We ran rev-vdW-DF2 on EtCOOH adsorbed on TiN(111), with a full layer of O in the places of the next N (coverage 1.08 per nm², intact) (remark: an idealized termination; at best metastable, as a reacted form is lower in r2SCAN+rVV10; a bond of the surface opens) and found that its shortest bond from adsorbate O to surface Ti is 2.00 Å.